Computed values

4H-SiC in P63mc, V_Si-F_C complex, 4H crystal, complex on hexagonal (h) silicon and cubic (k) carbon sites, Q = +2, electron spin 3/2, roughly Cs geometry | HSE06 hybrid DFT (remark: such values missed their lab check; a state with opposed spins is lower; not HSE06's ground state; not corrected for spin contamination; values under 150 MHz may be the supercell's) | spin-spin dipolar zero-field splitting parameter D 1444 MHz | spin-spin ZFS parameter abs(E_SS) 2 MHz